Compound, Symmetry, System, Functional, Remark, Result
TaTi₆SiC₄, P-6m2, "neutral vacant carbon site (Va(C)) (site 1 of 2), 48-atom supercell", LDA, -, electronic density of states near the Fermi level (within about 0.4 eV) 0.518 states/eV per atom
ScYSb₂, -, "(001)-oriented film, approx. thickness: 8 Å, orientation: {110} (parent cubic basis)", PBEsol+SOC, -, WF 3.96 eV
Ti6GaSn2, P31m, -, HSE06, -, electronic density of states near the Fermi level (within about 0.4 eV) 0.601 states/eV per atom
Pd₄PtMg(010) surface, Cmmm, 5.8 Å thick film, SOGGA, -, electronic density of states near the Fermi level (within about 0.2 eV) 1.252 states/eV per atom
PbRh₈Ge₅Si₂, P1, mid pair, PET-MAD-S 1.6 (machine-learned potential), "doubtful: the cells may differ in a second way, such as a distortion that only some of them made, so their differences needn't come from the stated change", E_int of the pair (< 0 for attraction) 0.241 eV
Ga2AlP2As, P3m1, "S substituting for P (site 3 of 4), 1 in 12", HSE06, doubtful: it includes the strain energy of another functional's geometry, ΔE_sub 0.95 eV
Ca3Ir2B, C2/c, "(100) surface, 9.0 Å film", HSE06, -, electronic density of states near the Fermi level (within about 0.2 eV) 0.431 states/eV per atom
SrCa3Pt2Cu2Al8, Cm, -, HSE06, -, calculated energy band gap 0.00 eV
VTiO₄, Pmc2₁, "bismuth at the vanadium position (Bi(V)), 1 of 4 replaced", SOGGA, doubtful, calculated largest spacing between adjacent energy levels near the Fermi level 1.797 eV
Al₇Ag₂La₂Sr, C2/m, "neutral hydrogen interstitial defect (Hᵢ), 36-atom supercell", r2SCAN+SOC, -, electronic density of states near the Fermi level (within about 0.4 eV) 0.384 states/eV per atom
AlZn₂SrSi(100) surface, I4mm, 6.4 Å thick film, SG4, doubtful: it includes the strain energy of another functional's geometry, specific surface energy 1.09 J/m²
AlIn₂VO₆, R3, "neutral vacant indium site (Va(In)) (site 2 of 2), relative to the pure elements, supercell of 40 atoms", HSE06, -, E_form 2.93 eV
chalcopyrite SnCdAs₂, I-42d, "indium at the cadmium position (In(Cd)), with 25% indium", HSE06, -, calculated highest occupied to lowest unoccupied eigenvalue gap 0.000 eV
BaSr2CaSe4, P2/m, "Sb substituting for Se (next to 2 Ba, 1 Ca and 3 Sr), 1 in 16", r2SCAN+D3(BJ)-ATM, -, net spin magnetic moment per cell 1 μ_B; largest local magnetic moment (spin contribution) 0.516 μ_B
In₃PSb₂(010) surface, Cm, 20.1 Å thick film, PBEsol, -, E_vac − E_CBM 4.25 eV
Nb₂PdS₆, C2/m, "nanosheet, 2 monolayers", rev-vdW-DF2, -, energy of cleavage 0.39 J/m²